amorphous Hf0.5Zr0.5O2 on amorphous SiO2, Hf atom (bonded to 6 O at 1.97 to 2.17 Å; 4.0 Å from the defect's centre; 3.3 Å into the amorphous Hf0.5Zr0.5O2 from the interface) at interstitial H (charge -1; 3.0 Å into the amorphous Hf0.5Zr0.5O2 from the interface) in a stack by HSE06 ΔSCF (remark: atoms' shifts narrowly missed their lab check; one small model of the interface; the frozen core made Hf's shifts 21% too large in test molecules) → Hf 4f BE shift vs. the same atom without the defect -0.12 eV